Computed values

With r2SCAN+rVV10, we obtain for Ba₃InO [No. 221] an unscreened Drude plasma frequency ħω_p of 2.84 eV, a lowest volume plasmon energy E_p of 6.22 eV, a solar absorptance at zero transmittance of 58 %, a visible light transmission (VLT) through a 10 nm film of 47 % and a ⟨ε_2^inter⟩ (800–2500 nm) of 10.